We ran DFT (PBE) on BAlP2 in P3m1 (remark: doubtful) and found that its low-frequency dielectric constant is 10.8.